Calculated properties

Q: What does ωB97X-D3(BJ) give for gaseous V(SH)2⁺ (triplet, cation of: bis(sulfanyl)vanadium)?
A: The net atomic charge of vanadium in the Hirshfeld scheme is 0.80 e, the Hirshfeld charge per sulfanyl ligand is 0.10 e, the Hirshfeld spin density on V is 2.17 and the Hirshfeld spin population on each sulfanyl ligand is -0.09.

Q: What does ωB97X-D3(BJ) give for gaseous VOBr3 (name: tribromooxovanadium)?
A: The net atomic charge of vanadium in the Hirshfeld scheme is 0.37 e, the net atomic charge of oxygen in the Hirshfeld scheme is -0.21 e and the Hirshfeld charge q(Br) per atom is -0.05 e.

Q: What does ωB97X-D3(BJ) give for gaseous VS⁺ (triplet, cation of: vanadium monosulfide)?
A: The net atomic charge of vanadium in the Hirshfeld scheme is 0.97 e, the net atomic charge of sulfur in the Hirshfeld scheme is 0.03 e, the Hirshfeld spin density on V is 2.65 and the Hirshfeld spin density on S is -0.65.

Task: estimate the ωB97X-D3(BJ) result for gaseous VCl3I (name: trichloroiodovanadium).
Answer: net atomic charge of vanadium in the Hirshfeld scheme 0.28 e, Hirshfeld charge q(Cl) per atom -0.09 e, net atomic charge of iodine in the Hirshfeld scheme -0.01 e, Hirshfeld spin density on V 0.96, Hirshfeld spin population ρ_spin of each Cl 0.02 and Hirshfeld spin density on I -0.01

Task: estimate the ωB97X-D3(BJ) result for gaseous V(O)Me3⁺ (doublet, rearranged, cation of: trimethyloxovanadium).
Answer: net atomic charge of vanadium in the Hirshfeld scheme 0.69 e, net atomic charge of oxygen in the Hirshfeld scheme -0.22 e, Hirshfeld spin density on V 1.05 and Hirshfeld spin density on O -0.10

Q: What does ωB97X-D3(BJ) give for gaseous VBr (name: vanadium monobromide)?
A: The net atomic charge of vanadium in the Hirshfeld scheme is 0.31 e, the net atomic charge of bromine in the Hirshfeld scheme is -0.31 e, the Hirshfeld spin density on V is 3.91 and the Hirshfeld spin density on Br is 0.09.

Task: estimate the ωB97X-D3(BJ) result for gaseous VO(OiPr) (name: isopropoxooxovanadium).
Answer: net atomic charge of vanadium in the Hirshfeld scheme 0.66 e, net Hirshfeld charge on the single-atom oxygen ligand of the central vanadium -0.44 e, sum of Hirshfeld atomic charges over the isopropoxido ligand -0.23 e, Hirshfeld spin density on V 2.12, net Hirshfeld spin population at the lone O ligand of the central V -0.13 and Hirshfeld spin on the isopropoxo ligand 0.01

Task: estimate the ωB97X-D3(BJ) result for gaseous VOBr3⁺ (doublet, cation of: tribromooxovanadium).
Answer: net atomic charge of vanadium in the Hirshfeld scheme 0.49 e, net atomic charge of oxygen in the Hirshfeld scheme -0.14 e, minimum Hirshfeld charge on a single Br atom 0.14 e, most positive Hirshfeld charge on a single Br atom 0.25 e, Hirshfeld spin density on V -0.09 and Hirshfeld spin density on O 0.01

Task: estimate the ωB97X-D3(BJ) result for gaseous VO(OH)3 (name: trihydroxooxovanadium).
Answer: net atomic charge of vanadium in the Hirshfeld scheme 0.65 e, net Hirshfeld charge on the single-atom oxygen ligand of the central vanadium -0.30 e and Hirshfeld charge per hydroxo ligand -0.12 e

Q: What does ωB97X-D3(BJ) give for gaseous V(OMe)3⁺ (doublet, cation of: trimethoxovanadium)?
A: The net atomic charge of vanadium in the Hirshfeld scheme is 0.79 e, the stockholder (Hirshfeld) charge per MeO ligand is 0.07 e, the Hirshfeld spin density on V is 1.07 and the integrated Hirshfeld spin density on each methoxo ligand is -0.02.

Task: estimate the ωB97X-D3(BJ) result for gaseous VF3⁺ (doublet, cation of: vanadium trifluoride).
Answer: net atomic charge of vanadium in the Hirshfeld scheme 1.15 e, Hirshfeld charge q(F) per atom -0.05 e, Hirshfeld spin density on V 0.99 and Hirshfeld spin population ρ_spin of each F 0.00

Q: What does ωB97X-D3(BJ) give for gaseous VO2⁺ (singlet, cation of: vanadium dioxide)?
A: The net atomic charge of vanadium in the Hirshfeld scheme is 1.28 e and the Hirshfeld charge q(O) per atom is -0.14 e.

Q: What does ωB97X-D3(BJ) give for gaseous V(NEtMe)2⁺ (triplet, cation of: bis(ethylmethylamido)vanadium)?
A: The net atomic charge of vanadium in the Hirshfeld scheme is 0.53 e, the Hirshfeld charge on each ethylmethylamido ligand is 0.24 e, the Hirshfeld spin density on V is 2.00 and the Hirshfeld spin population on each ethylmethylamido ligand is 0.

Q: What does ωB97X-D3(BJ) give for gaseous VF5⁻ (doublet, anion of: vanadium pentafluoride)?
A: The net atomic charge of vanadium in the Hirshfeld scheme is 0.49 e, the minimum Hirshfeld charge on a single F atom is -0.35 e, the most positive Hirshfeld charge on a single F atom is -0.25 e, the Hirshfeld spin density on V is 0.91, the minimum Hirshfeld spin population on any F atom is -0.02 and the maximum Hirshfeld N_α − N_β on one F atom is 0.03.

Q: What does ωB97X-D3(BJ) give for gaseous VOCl3⁺ (doublet, cation of: trichlorooxovanadium)?
A: The net atomic charge of vanadium in the Hirshfeld scheme is 0.60 e, the net atomic charge of oxygen in the Hirshfeld scheme is -0.12 e, the minimum Hirshfeld charge on a single Cl atom is 0.10 e, the most positive Hirshfeld charge on a single Cl atom is 0.21 e, the Hirshfeld spin density on V is -0.06 and the Hirshfeld spin density on O is 0.01.

Q: What does ωB97X-D3(BJ) give for gaseous V(NEtMe)2 (name: bis(ethylmethylamido)vanadium)?
A: The net atomic charge of vanadium in the Hirshfeld scheme is 0.26 e, the Hirshfeld charge on each ethylmethylamido ligand is -0.13 e, the Hirshfeld spin density on V is 2.83 and the Hirshfeld spin population on each ethylmethylamido ligand is 0.09.